First-principles data

Crystal  Symmetry  Case  Functional  Remark  Result
4H-SiC  -  antisite silicon on the carbon sublattice, lowest-energy configuration for each charge state  HSE06  not checked against measurements  change in defect formation energy at -1.5% volumetric strain under hydrostatic deformation, charge state 0 341 meV; change in defect formation energy at +1.5% volumetric strain under hydrostatic deformation, charge state 0 -333 meV; change in defect formation energy at -2% biaxial strain in the (001) plane for charge state 0 823 meV; change in defect formation energy at +2% biaxial strain in the (001) plane for charge state 0 -782 meV; strain-induced shift in formation energy for the lowest-energy defect orientation, uniaxial stress along [100], -1% strain, q = 0 159 meV; strain-induced shift in formation energy for the lowest-energy defect orientation, uniaxial stress along [100], +1% strain, q = 0 -159 meV
(101) face of alpha-cristobalite SiO₂ carrying 4.9 hydroxyls per square nanometre as single silanols  -  C atom (in C2H4O; bonded to 3 H and C) of reacted MeCHO (turned into C2H5O2 (with OH from the slab, on Si)), adsorbate coverage of 0.61 per nm²  HSE06 ΔSCF on r2SCAN+rVV10 geometries  not checked against measurements; other products may be lower  core-level C 1s binding-energy shift (relative to C bonded to 3 H and C in gaseous MeCHO) -0.89 eV
monoclinic HfO2  P21/c  As on O's site, on the O site with 3 Hf neighbours at a mean 2.08 Å, net spin 0 μB at charge +5 and 1 μB at charge +4, in a metastable form at charge +4  HSE06  it has rearranged away from the named sites; one charge is never the lowest (negative U); such barriers missed their lab check, and real ones can be far lower  classical electron capture barrier at charge +5 from the configuration coordinate diagram 2.22 eV
the gas-phase dissociative electron attachment e⁻ + SiMe3(NCO) → SiMe2(NCO)⁻ + CH3  -  -  ωB97M-V//ωB97X-D3(BJ)  not checked against measurements  thermodynamic threshold energy at 0 K 2.46 eV
ferroelectric LiNbO3  R3c  Ru on Nb's site  DD-RSH-CAM  -  emission bandwidth at room temperature for hole capture by a center of charge -1 0.70 eV
clean Cu(100)  -  etch step NF3(g) → F (on 2 Cu) + NF2 (on 3 Cu) (NF3 breaking its N-F bond), lateral cell area of 1.01 nm²  RPBE//r2SCAN+rVV10  not checked against measurements  Ea from the adsorbed state 0.25 eV; transition-state energy relative to the separated reactants 0.61 eV; transition-state energy relative to the final state, ETS − EFS 1.87 eV; overall activation barrier (maximum energy increase from any state to a subsequent one) 0.61 eV
HfO2/SiO2 on Si(001)  -  Si atom (bonded to 3 O at 1.61 to 1.66 Å and 1 Si at 2.51 Å; 1.2 Å from the defect's centre; 2.4 Å into the amorphous SiO2 from the Si/SiO2 interface at the channel's upper face) at an O vacancy (charge 0; 2.2 Å into the amorphous SiO2 from the Si/SiO2 interface at the channel's upper face) in a stack  HSE06 ΔSCF  atoms' shifts narrowly missed their lab check; one small model of the interface; the frozen core made Si's shifts 12% too large in test molecules; includes this model's interface dipole  silicon 2p core-electron binding energy relative to its average inside the Si with the defect absent 3.08 eV
amorphous indium-zinc oxide (2:1 In:Zn)  -  O atom (neighbours In at 2.14 Å (which has 6 O), In at 2.15 Å (4 O), In at 2.22 Å (6 O); 2.65 Å from the defect) at interstitial H (charge -1; as H on metal; nearest metals Zn at 1.7 Å, In at 1.8 Å, Zn at 3.0 Å, In at 3.2 Å and In at 3.3 Å)  LAK on r2SCAN geometries  such values missed their lab check; a learned potential made the glass; usually not the lowest form at this charge  electric quadrupole coupling constant C_Q of the O-17 nucleus 3.79 MHz; quadrupolar asymmetry parameter ηQ 0.07
polar orthorhombic (Pca21) ZrO2 with Gd on 3.12% of the cation sites and F on 1.56% of the anion sites  -  stress-free, one quasi-random Zr31GdO63F cell, single domain, axis 1 the long one and 3 along the polarization as counted from fluorite  r2SCAN  not checked against measurements  elastic stiffness constant C11 346 GPa; elastic stiffness constant C22 381 GPa; elastic stiffness constant C33 373 GPa; elastic stiffness constant C23 126 GPa; elastic stiffness constant C13 102 GPa; elastic stiffness constant C12 134 GPa
isolated system of one neutral molybdenum atom and one neutral hafnium atom  -  lowest electronic state found, head-on collision, vs. center-of-mass energy  scalar-relativistic MP2  not checked against measurements; lacks spin-orbit coupling, which matters here; far from CCSD(T), as second order isn't enough  internuclear separation at closest approach for E = 3 eV 1.599 Å; internuclear separation at closest approach for E = 10 eV 1.500 Å; internuclear separation at closest approach for E = 30 eV 1.350 Å
amorphous Ga-Zn oxide (Ga:Zn = 1:1)  -  O atom (bonded to 1 Ga and 3 Zn; 3.24 Å from the defect) at an O vacancy (charge 0; the missing O was bonded to 2 Ga and 1 Zn; nearest metals Ga at 1.4 Å, Zn at 1.8 Å, Ga at 2.1 Å, Ga at 3.3 Å and Zn at 3.3 Å)  r2SCAN  such values missed their lab check; a learned potential made the glass  electric quadrupole coupling constant C_Q of the O-17 nucleus -3.47 MHz; quadrupolar asymmetry parameter ηQ 0.72
isolated system of one neutral manganese atom and one neutral ruthenium atom  -  lowest state found, positive when the dipole vector (− to +) points toward Ru  scalar-relativistic r2SCAN  -  electric dipole moment μ(r = 0.6 Å) -0.55 D; electric dipole moment μ(r = 0.7 Å) -0.60 D; electric dipole moment μ(r = 0.8 Å) -0.48 D; electric dipole moment μ(r = 0.9 Å) -0.86 D; electric dipole moment μ(r = 1 Å) -0.86 D; electric dipole moment μ(r = 1.1 Å) -0.56 D
CaTiO₃ perovskite (2 Al_Ti + 1 O vacancy per 8 f.u.)  -  stress-free P1 cell, most stable ordering found, pseudocubic frame with a ≤ b ≤ c  LDA  not checked against measurements; includes local shifts around the defects  mean polar off-centring of titanium along the a axis 0.020 Å; average Ti polar off-centering along b 0.008 Å; c component of the average Ti polar displacement 0.009 Å
polar orthorhombic (Pca21) Hf₀.₅Zr₀.₅O₂ with Sc on 6.25% of the cation sites and compensating vacancies on 1.56% of the O sites  -  (111) film, in-plane biaxial strain -2%, a single quasi-random Hf₁₅Zr₁₅Sc₂O₆₃ configuration  PBEsol  not checked against measurements  calculated VBM–CBM gap (counting any defect levels) 3.5 eV
am-InGaZnO₄  -  O atom (bonded to 1 In, 2 Ga and 1 Zn; 2.70 Å from the defect) at interstitial H (charge -1; as H on metal; nearest metals Ga at 1.6 Å, Zn at 1.8 Å, Ga at 2.9 Å, In at 3.0 Å and Ga at 3.2 Å)  HSE06 on r2SCAN geometries  such values missed their lab check; a learned potential made the glass; usually not the lowest form at this charge  electric quadrupole coupling constant C_Q of the O-17 nucleus -2.75 MHz
the reaction Ru(acac)(CO)2* → Ru(CO)2* + acac* on Ru(10-11)  -  acac: acetylacetonate  r2SCAN+rVV10//rev-vdW-DF2  this method puts whole depositions too far uphill  ΔE_rxn (species adsorbed separately) -0.71 eV
the gas-phase dissociative electron attachment e⁻ + MoSF2 → MoSF⁻ + F  -  -  r2SCAN-D4//ωB97X-D3(BJ)  not checked against measurements; a ground state's spin is unsure  thermodynamic threshold energy at 0 K 3.76 eV
electron-impact ion-pair formation of Be⁺ and F⁻ from gas-phase BeF  -  -  ωB97M-V//ωB97X-D3(BJ)  not checked against measurements; unsure, as CCSD(T) disagrees  thermodynamic threshold energy at 0 K 11.37 eV
reaction SiH₃OH* → SiH₃* + OH* on Ru/Si-terminated CsCl-type RuSi(110)  -  -  harmonic transition-state theory on RPBE//rev-vdW-DF2  it probably has a faster way to split  log10 of the forward rate constant in s⁻¹ at 200 °C 1.4; log10 of the forward rate constant in s⁻¹ at 300 °C 3.3; log10 of the forward rate constant in s⁻¹ at 400 °C 4.7; log10(k_rev/s⁻¹) at 300 °C, per site at unit coverages 8.4; log10 of the probability of reaction per surface impingement from the gas at 300 °C -4.7
hydrogen-containing amorphous carbon (36 at.% H, cell formula C₉₆H₅₄)  -  one N2 molecule, most favorable site in one cell, center to nearest glass atom 2.86 Å before insertion, shortest contact after insertion 2.62 Å for N–H, no thermal motion  r2SCAN+rVV10  the glass is a bond-switching model; for the intact gas, which may also react with the glass  highest harmonic frequency of the guest (host atoms fixed) 2480 cm-1; 2nd highest harmonic frequency of the guest (host atoms fixed) 90 cm-1; 3rd highest harmonic vibrational wavenumber of the guest in the rigid glass 80 cm-1; harmonic wavenumber ν̃ of the 4th highest guest mode in a rigid glass matrix 70 cm-1; harmonic wavenumber ν̃ of the 5th highest guest mode in a rigid glass matrix 50 cm-1; harmonic wavenumber ν̃ of the 6th highest guest mode in a rigid glass matrix 30 cm-1
Si(110) at 1 ML H coverage (one H on every top-layer Si)  -  reaction Si-H* + SiH3Cl → Si-Cl* + SiH4, A = 1.25 nm², P = 10 Pa  transition-state theory on optB88-vdW//r2SCAN+rVV10  not checked against measurements  Arrhenius activation energy for desorption of the gaseous product at 250 °C 0.07 eV; log10 of the desorption rate constant of the gaseous product in s⁻¹ at 250 °C 12.0
removal of one neutral sulfur atom from gaseous WSF₄⁻ to leave WF₄⁻  -  -  ωB97M-V//ωB97X-D3(BJ)  not checked against measurements  energy of dissociation at 0 K 5.05 eV
N dopant at the O site of amorphous In-Ga-O with cation ratio In:Ga = 1:2  -  on a host O site, original nearest neighbours Ga (1.84 Å), Ga (1.88 Å) and In (2.17 Å)  HSE06 (relaxed in HSE06)  a learned potential made the glass; not checked against measurements, and a related check on crystals missed; the RPA puts such levels lower in energy; one site in one model; includes a lasting rearrangement of the glass  (1-/1+) level's depth below the conduction band minimum 0.84 eV
alpha-GeTe  R3m  interstitial Ru  DD-RSH-CAM  -  dNN(Ru–Ge) at q = 0 2.54 Å; dNN(Ru–Ge) at q = -1 2.48 Å; dNN(Ru–Ge) at q = -2 2.43 Å
NH₂/OH/NH-terminated amorphous Si₂N₂O (1.7, 3.4 and 3.4 groups/nm², respectively)  -  reaction PH3 → PH2* + H* (with the H going to the surface's N or O, opening one of the surface's Si-N bonds), lateral cell area: 1.18 nm²  ωB97M-V//r2SCAN+rVV10  not checked against measurements; its edge-sharing tetrahedra may be unusually reactive; one patch of a glass that a learned potential made; the slab has a lower form  reaction energy to the adsorbed products, relative to the separated reactants 0.21 eV
a regular Al-O bond near the interface of amorphous Al2O3 on amorphous InGaZn4O7  -  1.3 Å into the amorphous Al2O3 from interface 2, total charge 0, reaction: Al-O + H2 → Al-H + H-O  r2SCAN+rVV10  one path at one site in one model; more than one step, with one saddle converged; not checked against measurements  activation barrier in the forward direction 2.51 eV; back-reaction barrier, Eb,rev 0.48 eV
AlH(CH₃)₂I(a) + Cu(a) → AlH(CH₃)I(a) + Cu(CH₃)(a) on θ-CuAl₂(001) (Al-terminated)  -  -  harmonic transition-state theory on optB88-vdW//rev-vdW-DF2  the same calculation in rev-vdW-DF2 missed its lab check on barriers; the surface itself rearranges; the saddle is only one stage's, and another may be higher; DFT didn't follow the whole path  log10 of the forward rate constant in s⁻¹ at 200 °C, per site at unit coverages 5.9; log10 of the forward rate constant in s⁻¹ at 300 °C, per site at unit coverages 6.9; log10 of the forward rate constant in s⁻¹ at 400 °C, per site at unit coverages 7.7
L1_2-ordered Al₃Zr(111) with a single C adatom per supercell  -  116 Å² surface supercell  r2SCAN  -  mean length of the Al–C bonds joining the added atoms to the substrate 1.96 Å; mean length of the Zr–C bonds joining the added atoms to the substrate 2.49 Å
a-TiO₂ with a surface OH coverage of 4.1 per nm²  -  tetrakis(dimethylamido)titanium adsorbed on a full inhibitor layer of aniline (bound by aniline + OH* → C6H6N* + H2O; 2.7 per nm²), lateral cell area: 1.46 nm²  HSE06-D3(BJ)//r2SCAN+rVV10  not checked against measurements; it binds more strongly between the inhibitors; one patch of a glass that a learned potential made  ΔE_ads for the molecularly adsorbed state (negative = stable) -1.31 eV
clean Mo(110)  -  phenol adsorbed, lateral cell area: 1.12 nm²  optB88-vdW//r2SCAN+rVV10  not checked against measurements  ΔE_ads for the molecularly adsorbed state (negative = stable) -2.48 eV
A-type La₂O₃  -  hydrogen hopping between interstitial positions, path: the lowest for long-range travel within one plane, charge -1  r2SCAN  not checked against measurements  energy barrier to migration with the cell volume changed hydrostatically by -1.5% 1.424 eV; energy barrier to migration with the cell volume changed hydrostatically by +1.5% 1.171 eV; migration energy at -2% biaxial strain in the (001) plane 1.151 eV; migration energy at +2% biaxial strain in the (001) plane 1.400 eV; diffusion barrier for the most favourable orientation under uniaxial [100] loading, strain -1% 1.232 eV; diffusion barrier for the most favourable orientation under uniaxial [100] loading, strain +1% 1.212 eV
bixbyite In₂O₃  #206  nitrogen interstitial defect, charge +1, C1 symmetry, local vibrational mode: the only one, mainly a stretch of O-N  RPBE at r2SCAN's lattice  its lab check passed, but had no case like this  vibrational frequency in the harmonic approximation 1402 cm-1